hybrid DFT (HSE06) run on Ge-centred dangling bond with Si₂Ge back-bonds near the SiO2/Si0.75Ge0.25(001) interface with Si0.75Ge0.25 at its own relaxed lattice constant, 0.9 Å into the Si0.75Ge0.25 from interface 1, total charge 0, reaction: Ge• + HCl → Ge-Cl + H (remark: one path at one site in one model; the released atom ends up bonded, not free; an end point may not be fully relaxed; the path dips below its start; not checked against measurements) finished: EIS − E(DB⁰) − E(HCl, gas) = 1.05 eV
DFT (r2SCAN) run on N3≡Ga• dangling bond near the SiO2/Al0.25Ga0.75N polar-face interfaces, 0.6 Å into the Al0.25Ga0.75N from interface 1, the metal face, (0001), of Al0.25Ga0.75N against SiO2, total charge 0, reaction: among the atoms of Ga• + HCl, a step that breaks Ga-Cl, Ga-H, Ga-O and Cl-H and forms Al-Cl and O-H (remark: one path at one site in one model; may include a change elsewhere in the stack; not checked against measurements) finished: EIS − E(DB⁰) − E(HCl, gas) = -0.36 eV, final-state energy relative to the isolated neutral dangling bond and gas-phase HCl = -1.29 eV